When HF-induced splitting of Si(OSiH<sub>3</sub>)(OH)<sub>2</sub>-OSiH<sub>3</sub> (SiO<sub>2</sub> model cluster) at its Si–O bond with H<sub>3</sub>O⁺ as co-reactant under aqueous conditions (reactants plus 3 explicit H2O, preformed etchant complex conc. 1 M, associative mechanism) is calculated with ωB97M-V/C-PCM//B3LYP-D4 (remark: this method missed its lab check; the change with temperature is unreliable), the log10 of the per-bond transition state theory rate in s⁻¹ at 80 °C with 1 M preformed etchant complex is -0.5.
When self-trapped holes (a peroxide at charge +2) in amorphous In-Ga-Zn oxide (In:Ga:Zn = 3:1:2) (on atoms within a few Å of an O site at the top of the valence band, originally bonded to Ga at 1.86 Å, Zn at 1.98 Å, Zn at 2.16 Å, In at 2.21 Å, Fermi level at the conduction band minimum, against the perfect film) is calculated with DD-PBE0 (remark: a learned potential made the glass; not checked against measurements, and a related check on crystals missed; a single hole may be bound too weakly; one site in one model), the charged-state formation energy (q = +1) is 1.74 eV.
We ran PBE0-D3(BJ)//ωB97X-D3(BJ) on the gas-phase dissociative ionization e⁻ + InMe2Ph → InMePh + CH3⁺ + 2 e⁻ (remark: not checked against measurements) and found that its thermochemical onset at 0 K is 12.63 eV.
When an isolated pair of neutral Sr and Sb atoms (lowest electronic state found, head-on collision, by centre-of-mass energy) is calculated with scalar-relativistic ωB97M-V (remark: not checked against measurements), the minimum interatomic separation R<sub>min</sub> in a collision at 1000 eV is 0.696 Å and the minimum interatomic separation R<sub>min</sub> in a collision at 3000 eV is 0.489 Å.
When the gas-phase dissociative ionization e⁻ + AlCpCl → AlCl + Cp⁺ + 2 e⁻ is calculated with PBE0-D3(BJ)//ωB97X-D3(BJ) (remark: not checked against measurements), the thermochemical onset at 0 K is 9.99 eV.
When interstitial Cl in non-crystalline In-Ga oxide of metal ratio In:Ga = 2:1 (three-coordinate chloride site when q = -1, r(Ga–Cl) = 2.57 Å, r(In–Cl) = 2.77 and 2.95 Å, E<sub>C</sub> − E<sub>F</sub> = 0, ½Cl<sub>2</sub> reference state) is calculated with hybrid DFT (HSE06) (remark: a learned potential made the glass; not checked against measurements; one site in one model; includes a lasting rearrangement of the glass), the charged-state formation energy (q = -1) is -0.54 eV.
We ran harmonic transition-state theory on RPBE//rev-vdW-DF2 on *Mo(NH<sub>2</sub>)F<sub>6</sub> + *H → *Mo(NH<sub>2</sub>)F<sub>5</sub> + *HF over Mo/N-terminated β-phase Mo<sub>2</sub>N(001) (remark: only an estimate, as no saddle converged) and found that its log10 of the forward rate constant in s⁻¹ at 200 °C, per site at unit coverages is -8.9, its log10 of the forward rate constant in s⁻¹ at 300 °C, per site at unit coverages is -5.0, its log10 of the forward rate constant in s⁻¹ at 400 °C, per site at unit coverages is -2.4 and its log10(k<sub>rev</sub>/s⁻¹) at 300 °C, per site at unit coverages is -1.9.
We ran HISS on O vacancy in low-density a-InGaZnO<sub>4</sub> (density 5.53 g/cm³) (sample of 32 electron-trapping sites, Fermi energy at the conduction band edge) (remark: a learned potential made the glass; not checked against measurements) and found that its fraction of sites for which q = 0 is the stable charge state is 94 % and its fraction of sites for which q = +2 is the stable charge state is 6 %.